Crystal, Symmetry, Case, Theory, Remark, Result
triclinic Au2AgLiI8, P-1, "neutral vacancy on the Au sublattice (site 2 of 2), 24-atom supercell", PBE+D3(BJ), -, calculated energy separation between the highest filled and lowest empty states 0.000 eV
tetragonal SiGeC2, P-4m2, "(1 0 0) surface, d_slab = 4.7 Å, hydrogen termination", SCAN, doubtful: it includes the strain energy of another functional's geometry, surface energy γ relative to the bulk crystal and gas-phase H2 -0.223 J/m²
AlB2-type vanadium diboride, P6/mmm, "Ti on the vanadium site, substitution level 1/8", PBE, -, energy of substitution -0.92 eV
monoclinic GaIn4P3As2, Cm, "neutral P-on-As antisite defect (site 2 of 2), 30-atom supercell", HSE06, -, calculated largest spacing between adjacent energy levels near the Fermi level 0.994 eV; calculated energy separation between the highest filled and lowest empty states 0.994 eV